Simulation summary

1. non-crystalline Ga2O3, O atom (bonded to 3 Ga; 2.27 Å from the defect) at an O vacancy (charge +2; the missing O was bonded to 3 Ga; nearest metals Ga at 1.7 Å, Ga at 2.0 Å, Ga at 2.0 Å, Ga at 3.0 Å and Ga at 3.5 Å): r2SCAN meta-GGA (remark: such values missed their lab check; a learned potential made the glass; includes a lasting rearrangement of the glass) ¹⁷O C_Q 6.06 MHz, electric-field-gradient (EFG) asymmetry η 0.48
2. amorphous indium-zinc oxide (5:1 In:Zn), In atom (bonded to 6 O; 3.00 Å from the defect) at interstitial H (charge +1; as a hydroxyl; nearest metals In at 2.5 Å, In at 2.6 Å, In at 2.7 Å, In at 2.9 Å and In at 3.0 Å): LAK on r²SCAN geometries (remark: such values missed their lab check, which had only other elements; a learned potential made the glass) nuclear quadrupole interaction constant C_Q(¹¹⁵In) 164 MHz
3. Cu3SbSe4 (I-42m), r2SCAN structure: r2SCAN meta-GGA Sharvin conductance per unit area through the (001) plane 0.119 ×10¹⁵ S/m², Sharvin conductance per unit area through the (100) plane 0.154 ×10¹⁵ S/m², Sharvin conductance per unit area through the (110) plane 0.156 ×10¹⁵ S/m², Sharvin conductance per unit area through the (101) plane 0.147 ×10¹⁵ S/m², Sharvin conductance per unit area through the (111) plane 0.151 ×10¹⁵ S/m²
4. ruthenium monosilicide (Pm-3m), W_Si: r2SCAN meta-GGA (remark: not checked against measurements) E_f − E_f,min for W sites, Ru-rich limit bounded by zero native defect formation energy 2.43 eV, E_f − E_f,min for W sites, Si-rich limit bounded by zero native defect formation energy 3.90 eV, relative formation energy of W (most stable site = 0) at chemical potentials midway between the two limits 3.16 eV
5. Si27C18O45H54 model of porous organosilicate glass (SiCOH) with two methyls for every three silicon atoms, one N2 molecule, static structure, most stable location in one simulation box, center-to-nearest-atom distance in undisturbed glass: 3.05 Å, shortest contact: N···H 2.83 Å: r²SCAN+rVV10 (remark: the glass is a bond-switching model) net AIM charge on the molecule 0.00 e, intramolecular bond distance 1.112 Å, largest atomic displacement u_max (glass atoms only) 0.12 Å, host strain energy 0.00 eV
6. free-standing (110) film of 14 cation layers cut from zinc blende (F-43m) ZnO, indices based on a 4.5 × 4.5 × 4.5 Å unit cell, bare surfaces: one-shot HSE06 on r²SCAN+rVV10 orbitals and geometries (remark: this method missed its lab check; the k-mesh can miss a band edge) ionization energy from the bulk VBM averaged over both surfaces 7.23 eV
7. silver (Fm-3m), free-standing (111) slab, 0.47 nm thick,, 2-layer slab at 300 K, current in the [1-21] direction: PBEsol on rescaled r²SCAN geometries (remark: not checked against measurements) ballistic-limit G/W (chemical potential shift Δμ = -0.2 eV) 5.43 G₀/nm, ballistic-limit G/W (chemical potential shift Δμ = -0.1 eV) 5.64 G₀/nm, ballistic-limit G/W (chemical potential shift Δμ = +0.1 eV) 5.80 G₀/nm, ballistic-limit G/W (chemical potential shift Δμ = +0.2 eV) 5.69 G₀/nm
8. Hf0.5Zr0.5O2:Lu (Pca2₁, 6.25% cation-site substitution, 1.56% of O sites vacant for charge balance), (001) film, εxx = εyy = +2%, single SQS cell (Hf15Zr15Lu2O63): DFT (PBEsol) (remark: not checked against measurements) lattice parameter a 5.353 Å, b-axis lattice parameter 5.146 Å, unit-cell dimension along the c axis 5.018 Å
9. cubic SrTiO3 (Pm-3m), Ga on Sr's site, in the growth that favours it most, with chemical potentials relative to the elements of -0.17 eV for Ga and -3.89 eV for Sr: r²SCAN with HSE06 band edges (remark: not checked against measurements) formation energy E_f of the defect with charge +1 for a Fermi level at the top of the valence band -1.11 eV, formation energy E_f of the defect with charge 0 for a Fermi level at the top of the valence band 2.03 eV, formation energy E_f of the defect with charge -1 for a Fermi level at the top of the valence band 4.63 eV, formation energy for EF in the middle of the band gap 0.55 eV
10. gaseous Al(C5Me5)Me2⁻, doublet, rearranged, anion of: dimethyl(pentamethylcyclopentadienyl)aluminium: ωB97X-D3(BJ) (remark: the ion is at best metastable) minimum internuclear distance r_min(Al–C) 1.996 Å
11. bare W(110) versus amorphous SiO2 with 4.1 OH per nm², initial uptake of MoOCl4 after the inhibitor bis(dimethylamino)dimethylsilane (100 Pa; a layer with a one-molecule gap in each cell wherever it stays), precursor at 10 Pa: transition-state theory on r²SCAN+rVV10 (no better than guessing on published processes) (remark: this method missed its lab check on sticking probabilities; first steps on ideal surfaces, not a film's selectivity; one patch of a glass that a learned potential made; the slab has a lower form; this approach missed its lab check on selectivity; uptake on W(110) may be too high) orders of magnitude by which uptake on W(110) is faster than on SiO2 at 250 °C 5.2
12. the gas-phase dissociative ionization e⁻ + GeH3(SMe) → GeH3 + SMe⁺ + 2 e⁻: CCSD(T)//ωB97X-D3(BJ) (remark: not checked against measurements) 0 K thermochemical limit for the reaction 12.37 eV
13. gas-phase dissociation Hf(OMe)4 → Hf(OMe)3 + OCH3: r²SCAN-D4//ωB97X-D3(BJ) (remark: not checked against measurements) bond dissociation energy at 0 K 4.85 eV
14. gaseous SnMeCl, name: chloro(methyl)tin: CCSD(T)//ωB97X-D3(BJ) (remark: not checked against measurements) ionisation energy (vertical) 8.89 eV, adiabatic ionization energy (AIE) 8.61 eV, vertical EA 1.03 eV, EA (adiabatic) 1.19 eV, vertical detachment energy of the anion 1.29 eV
15. elementary step CH3N* → CH2N* + H* on the Si-terminated (011) surface of PtSi (axes b < a < c): RPBE//rev-vdW-DF2 (remark: the surface itself rearranges) transition-state energy relative to the adsorbed reactant 0.54 eV
16. SiMe3(NHSiMe3) adsorbed on bare β-Mo2N(001), coverage 0.69 per nm², reacted: split into Si2C5H16N (on Mo) and CH3 (on Mo), 1 Si-C bond opened: vdW-DF2 (remark: the same calculation in r2SCAN+rVV10 missed its lab check; the surface is metastable, as it has a lower form; other products may be lower) reactive adsorption energy from the gas (negative if exothermic) -0.49 eV
17. pair of bare Ru(0001) and, as its reference, amorphous Al2O3 with 7.2 OH/nm², initial uptake of tricarbonyl(trimethylenemethane)ruthenium with no inhibitor, at 10 Pa precursor: transition-state theory on optB88-vdW//r²SCAN+rVV10 (no better than guessing on published processes) (remark: r2SCAN+rVV10 missed its lab check on sticking probabilities; first steps on ideal surfaces, not a film's selectivity; one patch of a glass that a learned potential made; the limits are for a further step that takes 1 s or no time; the slab has a lower form; this approach missed its lab check on selectivity; uptake on Ru(0001) may be too high) log10 uptake-rate ratio, Ru(0001) over Al2O3, at 150 °C (lower bound) 6.6, log10 uptake-rate ratio, Ru(0001) over Al2O3, at 250 °C (lower bound) 6.4, log10 uptake-rate ratio, Ru(0001) over Al2O3, at 350 °C (lower bound) 6.3, upper estimate of log10 of the uptake rate on Ru(0001) relative to Al2O3 at 150 °C 9.9, upper estimate of log10 of the uptake rate on Ru(0001) relative to Al2O3 at 250 °C 9.1, upper estimate of log10 of the uptake rate on Ru(0001) relative to Al2O3 at 350 °C 9.5
18. TiCl4* on N/Ti-terminated TiN(100): rev-vdW-DF2 (remark: this method missed its lab check) adsorbate binding energy (negative = attractive) -3.84 eV, formation energy with Ti(s), HCl(g) and H2(g) as reference states -8.64 eV
19. reaction Al(CH2CHCH2)(N(CH3)2)2* → Al(CH2CHCH2)(N(CH3)2)* + N(CH3)2* on Al/Ir-terminated IrAl(110): RPBE//rev-vdW-DF2 transition-state energy relative to the adsorbed reactant 0.88 eV, apparent activation barrier, referenced to the gas-phase reactant -0.59 eV
20. SiCl2F2(ads) on the mixed Si–Ti termination of C54-TiSi2(131) (unit cell edges a < b < c): RPBE//rev-vdW-DF2 (remark: the same calculation in rev-vdW-DF2 missed its lab check) adsorbate binding energy (negative = attractive) 0.02 eV, E_f (vs. HF(g), SiH4(g), HCl(g), H2(g)) -3.67 eV
21. monoclinic (P21/c) ZrO2 with La on 3.12% of the cation sites, Ga on 3.12% of the cation sites and compensating vacancies on 1.56% of the O sites, stress-free, one quasi-random Zr30LaGaO63 cell: r²SCAN+rVV10 (remark: not checked against measurements) short lattice constant of the pseudocubic cell 5.137 Å, intermediate axis length of the pseudocubic unit cell 5.220 Å, long-axis lattice parameter of the pseudocubic cell 5.314 Å
22. gaseous SOBr2, name: thionyl bromide: ωB97X-D3(BJ) Hirshfeld partial charge on sulfur 0.37 e, Hirshfeld partial charge on oxygen -0.26 e, Hirshfeld net atomic charge on each bromine -0.06 e
23. reaction star-C4* → CCC* + C* on Si-terminated IrSi(011) (axes b < a < c), star-C4: three bare carbon atoms around a fourth: r²SCAN+rVV10//rev-vdW-DF2 (remark: the same calculation in rev-vdW-DF2 missed its lab check) transition-state energy relative to the adsorbed reactant 1.46 eV
24. gas-phase reaction NbCp(CO)4 → Nb(CO)4 + Cp: a collision-limit estimate on ωB97M-V//PBE0-D3(BJ) with Lindemann falloff (remark: not checked against measurements) log10 of the upper-bound rate coefficient in s⁻¹ (300 °C, 100 Pa N2 buffer gas) -20.5